Simulation summary

formula & symmetry & case & theory & remark & electron affinity [eV] \\
\hline
GeSiO4 & I41md & (110) surface, 4.4 Å film & HSE06@PBE & - & 5.23 \\
orthorhombic SiP & Cmc21 & sheet, 1 layer & PBE+D3(BJ) & - & 3.90 \\
ordered Hf$_{0.25}$Zr$_{0.5}$Ti$_{0.25}$O$_2$(010) surface & Cmmm, orthorhombic & 6.8 Å thick film & DFT (PBE) & - & 3.87 \\
barium silver tin sulfide BaAg$_2$SnS$_4$ & I222, orthorhombic & (010) surface plane, 10.7 Å thick film & HSEsol & - & 3.89 \\
ordered Mg$_{0.75}$Zn$_{0.25}$O(11$\bar{2}$0) surface & R$\bar{3}$m, rhombohedral & 4.5 Å thick film & DFT-LDA & - & 4.08 \\
ordered Sc$_2$S$_{1.5}$Se$_{1.5}$ & - & freestanding sheet & DFT (PBE) & - & 4.99 \\
CdGeSe$_2$ & R3m, rhombohedral & freestanding sheet, number of layers: 1 & r2SCAN meta-GGA & doubtful & 5.80 \\
cesium gold oxide CsAuO & Cmcm, orthorhombic & (100) surface plane, 8.7 Å thick film & DFT (PBEsol) & - & 1.86 \\
Ba2PCl & R-3m & (11-20) surface, 6.9 Å film & DFT (PBEsol) & - & 2.33 \\
Ga$_3$SeS$_2$ & C2/m, monoclinic & freestanding sheet, 2L & PBE+D3(BJ) & - & 3.94 \\
titanium tin sulfide TiSnS$_4$ & Imma, orthorhombic & (110) surface plane, 5.1 Å thick film & DFT-LDA & - & 5.43 \\
cesium iodide CsI$_3$ & Pnma, orthorhombic & (010) surface plane, 13.6 Å thick film & SCAN & - & 3.78 \\